Calculated properties

TASK gives Co4As4SeS3 (R3) a hole effective mass (harmonic mean over directions) of 0.485 m0.
LC-ωPBE predicts that Sc2O2Se (P-3m1, trigonal) has a calculated lowest direct band-gap energy E_dir of 7.627 eV.
SG4 gives PdIn2SnBi (P3m1) a ΔH_f of -0.14 eV/atom.
WC predicts that Pd2CuSn2 (P-3m1, trigonal) (same cell size and shape as Pd2AgSn2) has a minimum optical phonon frequency ω_min at the Γ point (imaginary modes negative) of 64.21 1/cm.
rVV10 predicts that Xe (P63/mmc) (at 4.5 GPa) (remark: without LO-TO splitting) has a highest phonon wavenumber at q = 0 (without LO–TO splitting) of 107 1/cm.
GGA-PBEsol predicts that YbHgSn (P63mc) (-2% biaxial strain in the (0001) plane) has a strain energy E_s of 8.745 meV per atom and a mean in-plane stress (negative in compression) of -2.915 GPa.
GGA-PBEsol gives NaLiBe2P2 (P-3m1, trigonal) (same cell size and shape as NaLiBe2As2) (remark: without LO-TO splitting) a highest phonon wavenumber at q = 0 (without LO–TO splitting) of 572 1/cm.
LDA predicts that CaGa2S2Te2 (C2, monoclinic) has a minimum optical phonon frequency ω_min at the Γ point (imaginary modes negative) of 44.30 1/cm.